Computed values

According to GGA-PBEsol, neutral antisite Au on the Pd sublattice (AuPd) (site 2 of 4) in CrPd₉Au₂ [P4/mmm] (periodic cell with 24 atoms) (remark: not the ground state; doubtful) has a cell spin magnetic moment of 5.558 μB.
At the r²SCAN level, a Sn-on-Ga substitution (SnGa) in TiIrZnGa [F4̄3m] (on 1 of 8 sublattice sites) (remark: doubtful: the moment doesn't fit the electron count, so bands are partly filled on this k-mesh) shows a cell spin magnetic moment of 0.778 μB and a largest atomic spin magnetic moment of 0.067 μB.
According to rVV10, a N-on-O substitution (NO) (3-fold site) in orthorhombic CuGeO₃ (on 1 of 18 sublattice sites) (remark: not the ground state) has a cell spin magnetic moment of 4.999 μB and a largest atomic spin magnetic moment of 0.647 μB.
According to r²SCAN, a P-on-O substitution (PO) (site 4 of 4) in La₃InO₆ [Cmc2₁] (on 1 of 24 sublattice sites) has a cell spin magnetic moment of 1 μB and a largest atomic spin magnetic moment of 0.501 μB.
According to r2SCAN+rVV10, a Te-on-Hg substitution (TeHg) in Cu₂HgSiS₄ [Pmn2₁] (on 1 of 4 sublattice sites) has a cell spin magnetic moment of 2 μB and a largest atomic spin magnetic moment of 0.478 μB.
At the AM05 level, an In-on-Zn substitution (InZn) in MgZnS₂ [P4̄m2] (on 1 of 8 sublattice sites) shows a cell spin magnetic moment of 0.924 μB and a largest atomic spin magnetic moment of 0.244 μB.
According to r²SCAN, a neutral Al monovacancy (VAl) (site 1 of 2) in InGaAl₂N₄ [P4̄2c] (periodic cell with 32 atoms) has a cell spin magnetic moment of 3 μB and a largest atomic spin magnetic moment of 0.563 μB.
At the HLE16 level, a Se-on-I substitution (SeI) (4-fold site) in Rb₃Li₂I₅ [Immm] (on 1 of 25 sublattice sites) shows a cell spin magnetic moment of 1.042 μB and a largest atomic spin magnetic moment of 0.503 μB.
At the r²SCAN level, a Nb-on-Ga substitution (NbGa) in delafossite CuGaO₂ [R3̄m] (25% Nb substitution) (remark: doubtful: the moment doesn't fit the electron count, so bands are partly filled on this k-mesh) shows a cell spin magnetic moment of 1.823 μB and a largest atomic spin magnetic moment of 1.253 μB.
According to HISS, a neutral P monovacancy (VP) (site 1 of 3) in In₈P₃As₄Sb [R3m] (periodic cell with 48 atoms) (remark: doubtful) has a cell spin magnetic moment of 0.291 μB and a largest atomic spin magnetic moment of 0.051 μB.
According to TASK, a Hf-on-Ta substitution (HfTa) in KTaO₃ [C2/m] (on 1 of 6 sublattice sites) has a cell spin magnetic moment of 1 μB and a largest atomic spin magnetic moment of 0.491 μB.
According to r²SCAN, a W-on-Ni substitution (WNi) in BaNiO₃ [P6₃mc] (on 1 of 6 sublattice sites) has a cell spin magnetic moment of 2 μB and a largest atomic spin magnetic moment of 1.492 μB.
According to r2SCAN+rVV10, a Sb-on-S substitution (SbS) (site 2 of 3) in Cu₂MnSiS₄ [Pmn2₁] (on 1 of 16 sublattice sites) has a cell spin magnetic moment of 19 μB and a largest atomic spin magnetic moment of 4.316 μB.
At the HLE16 level, a Lu-on-Pt substitution (LuPt) in half-Heusler TiPtGe (6.25% Lu substitution) (remark: doubtful: the cell's symmetry or starting geometry may have kept it from a lower structure) shows a cell spin magnetic moment of 3.001 μB and a largest atomic spin magnetic moment of 1.542 μB.
At the r2SCAN+rVV10 level, a neutral Li monovacancy (VLi) (3-fold site) in Li₂MgCoF₆ [R3] (periodic cell with 40 atoms) shows a cell spin magnetic moment of 13 μB and a largest atomic spin magnetic moment of 2.874 μB.
At the Hartree-Fock level, a Fe-on-Hf substitution (FeHf) in HfO₂ [P4₂/nmc] (12.5% Fe substitution) shows a cell spin magnetic moment of 4 μB and a largest atomic spin magnetic moment of 4.370 μB.